Within r2SCAN, a neutral Ni vacancy (site 2 of 3) in Sr2Ni4SnSb3 (P-4m2) (30-atom cell, from the pure elements) is found to have a formation enthalpy of 0.17 eV.
Within r2SCAN, a neutral silicon-on-tellurium antisite (Si_Te) in Sc5Si2Te (Fmmm) (32-atom cell, from the pure elements) is found to have a formation enthalpy of 0.74 eV.
A neutral titanium-on-molybdenum antisite (Ti_Mo) in ZrTi2MoN2 (P2/m) (24-atom cell, from the pure elements) was studied in HSE06 (remark: doubtful: it includes the strain energy of another functional's geometry), where its formation enthalpy equals -1.36 eV.
Within r2SCAN+D3(BJ)-ATM+SOC, the neutral sulfur self-interstitial (S_i) in Hf4ZrS9Se (P3m1) (45-atom cell, from the pure elements) (remark: doubtful: it includes the strain energy of another functional's geometry) is found to have a formation enthalpy of 1.30 eV.
Within r2SCAN, a neutral manganese-on-platinum antisite (Mn_Pt) in MnPtNi2 (P4/mmm) (32-atom cell, from the pure elements) is found to have a formation enthalpy of 0.79 eV.
A neutral hydrogen interstitial (H_i) in Ba2Rh (P-3m1) (36-atom cell, Rh-rich) was studied in LDA (remark: doubtful: it includes the strain energy of another functional's geometry), where its formation enthalpy equals -1.14 eV.
A neutral germanium-site vacancy (V_Ge) (next to 2 Ge, 2 Mo and 2 Ti) in TiMo3Ge7Si (Pm) (24-atom cell, from the pure elements) was studied in HSE06 (remark: doubtful: it includes the strain energy of another functional's geometry), where its formation enthalpy equals 2.77 eV.
A neutral Hf vacancy in HfNbCSn (P-3m1) (32-atom cell, from the pure elements) was studied in HSE06 (remark: doubtful: it includes the strain energy of another functional's geometry), where its formation enthalpy equals 4.25 eV.
Within r2SCAN+SOC, a neutral argon interstitial (Ar_i) in Y2Pd5Si2 (P4/mmm) (36-atom cell, from the pure elements) is found to have a formation enthalpy of 7.83 eV.
A neutral aluminum-site vacancy (V_Al) (12-fold site) in Ti2Co3Al3 (P4mm) (32-atom cell, from the pure elements) was studied in r2SCAN, where its formation enthalpy equals 2.23 eV.
Within HSE06, a neutral As-on-Rh antisite (4-fold site) in MnRh6SiAs3 (P-6m2) (33-atom cell, from the pure elements) (remark: doubtful: it includes the strain energy of another functional's geometry) is found to have a formation enthalpy of 3.52 eV.
Within PET-OMat-S (machine-learned potential), a neutral Ti-on-Sb antisite in Zr3Ti3GaSb2 (P-62m) (27-atom cell, from the pure elements) is found to have a formation enthalpy of 3.20 eV.